Compound, Symmetry, Case, Method, Remark, Result
Mg2GaPN4, "Pmn2_1, No. 31", "(230) slab, MgGa (out of Mg4Ga2P2N4) termination above N, N, Mg3GaP2N4 (out of Mg4Ga2P2N4) and N", r2SCAN meta-GGA, -, energy of the lowest unoccupied surface state below the CBM 0.55 eV; average surface stress (fxx + fyy)/2 (positive in tension) 0.4 N/m
β-Zn2P2O7, C2/m, interstitial Li, r2SCAN with HSE06 band edges, further charges may be stable, number of unpaired electrons (q = +1) 0.00; number of unpaired electrons (q = 0) 1
AgHfO(AsO4), "C2/c, No. 15", "vacancy on the O sublattice, Wyckoff 4e, x = 0, y = 0.07, z = 0.25, equilibrated with the competing phases the compound would decompose into", r2SCAN with HSE06 band edges, "further charges may be stable; The perfect crystal gains by a distortion that a defect or a carrier set off in another calculation, so it is probably unstable at 0 K, and these numbers are for the undistorted form", energy of defect formation with the Fermi level at the gap centre 2.84 eV
SrErCuS3, "Cmcm, No. 63", "(011) slab, Cu termination above S, from the bulk band edges", r2SCAN meta-GGA, 4f levels left out, ionization energy 5.48 eV
wolframite-type MgWO4, P2/c, "interstitial Mg, in the growth that favours it most", r2SCAN with HSE06 band edges, further charges may be stable, energy of formation for net charge +2 with the electron chemical potential at the VBM -5.44 eV; energy of formation for net charge +1 with the electron chemical potential at the VBM -1.53 eV; energy of formation for net charge 0 with the electron chemical potential at the VBM 2.52 eV
BaGeTeO6, "P-6c2, No. 188", "substitutional N on the O site, in the growth regime where the defect forms most readily", r2SCAN with HSE06 band edges, -, energy of defect formation with the Fermi level at the gap centre 4.21 eV
Zr0.975Si0.025O2, P21/c, random alloy, r2SCAN meta-GGA, -, formation enthalpy -3.70 eV atom⁻¹
Mg5In3, "Fmmm, No. 69", "(111) slab, In termination above Mg", r2SCAN meta-GGA, -, E_vac − EF 3.99 eV
Ba2BiInS5, "Cmc2_1, No. 36", Bi on the In site, HSE06 hybrid DFT, further charges may be stable, (+/0) thermodynamic transition level above the valence band edge 0.27 eV; donor ionization energy (+/0) 2.00 eV
zircon-type hafnium silicate, -, substitutional Ti on the Hf site neighboring substitutional Y on the Hf site, HSE06 hybrid DFT, -, (2−/3−) thermodynamic transition level above the valence band edge 6.70 eV; (2−/3−) thermodynamic transition level below the conduction band edge 0.54 eV
Mn4OF6, P42/nmc, "(201) surface, ending in 3 F over O, 3 F and 4 Mn, from the bulk band edges", HSE06 hybrid DFT, -, E_vac − E_CBM 2.29 eV
Ag2SnTeSe2, "Cmc2_1, No. 36", substitutional Sb on the Sn site, HSE06 hybrid DFT, -, (+/0) thermodynamic transition level above the valence band edge 0.40 eV; donor ionization energy (+/0) 0.34 eV; acceptor ionization energy (0/−) 0.49 eV; (0/−) thermodynamic transition level below the conduction band edge 0.25 eV
lanthanum arsenate, "I4_1/a, No. 88", substitutional F on the O site, r2SCAN with HSE06 band edges, -, FWHM at 300 K of the luminescence from hole capture by a centre of charge -1 0.73 eV
HgZn3S4, "Pmn2_1, No. 31", "(110) slab, HgS termination above ZnS", r2SCAN meta-GGA, -, outward displacement of the outermost S atoms relative to the slab centre 0.06 Å; outward displacement of the outermost Hg atoms relative to the slab centre -0.39 Å
GdInO3, P63cm, "(21-30) surface, ending in In0.5O (out of GdInO3) over half a plane of O, GdIn0.5O (out of GdInO), half a plane of O and GdInO3, from the bulk band edges", HSE06 hybrid DFT, -, ionization energy 6.44 eV
δ-tungsten mononitride, -, "(0001) slab, a half-occupied layer of N termination above W", r2SCAN meta-GGA, -, average surface stress (fxx + fyy)/2 (positive in tension) 1.7 N/m
Cs3Pr2PmS6, "C2/m, No. 12", vacancy on the Pm sublattice, r2SCAN+rVV10 with HSE06 band edges, further charges may be stable, zero-phonon energy for electron capture at a centre of charge -2 1.54 eV; E_rel (e⁻ capture at q = -2) 0.55 eV; avg. phonon energy (e⁻ capture at q = -2) 21 meV; lower bound on the HR factor for electron capture at charge -2 26.4; configuration-coordinate crossing-point barrier for electron capture by the -2 charge state 0.44 eV; peak emission energy Eem for electron capture at charge -2 (if radiative) 0.99 eV
AgZn3InS5, "P1, No. 1", "vacancy on the In sublattice, position 1a, x/a = 0.5, y/b = 0.74, z/c = 0.2", r2SCAN with HSE06 band edges, further charges may be stable, zero-phonon energy for electron capture at a centre of charge +1 1.43 eV; E_rel (e⁻ capture at q = +1) 1.62 eV
Cu2CdSnSe2S2, "Fmm2, No. 42", "(010) slab, S termination above 2 Cu, from the bulk band edges", r2SCAN meta-GGA, -, E_vac − E_CBM 5.46 eV
silicon pyrophosphate, "P6_3/m, No. 176", "(11-20) slab, a half-occupied layer of O termination above a half-occupied layer of O and O, from the bulk band edges", HSE06 hybrid DFT, -, E_vac − E_CBM 3.56 eV
silicon nitride, "P6_3/m, No. 176", "diffusion of N-site C via N vacancies, β-phase, neutral charge state", HSE06 hybrid DFT, "In r2SCAN a form with the empty site further from the guest, or the host further rearranged, lies up to 0.4 eV below the lowest compact form; The program warned of excitonic_instability at the lowest form or on the highest hop, so an electronic state may not be the lowest; At the highest saddle the closed shell isn't the lowest electronic state", energy barrier for migration in at least the [0 0 1] direction 5.21 eV; highest transition-state energy among solute hops 5.16 eV
hafnium oxide, "Pca2_1, No. 29", substitutional In on the Hf site, PBE0, the host may rearrange around In_Hf(+1), (+/0) thermodynamic transition level above the valence band edge 0.85 eV
Mn13Si3, P4mm, "(101) surface, ending in Mn7Si over Mn6Si2", r2SCAN meta-GGA, -, E_vac − EF 4.60 eV
Sc2Cu2Zn3, C2/m, "(20-1) surface, ending in Zn over Cu", r2SCAN meta-GGA, -, E_vac − EF 4.00 eV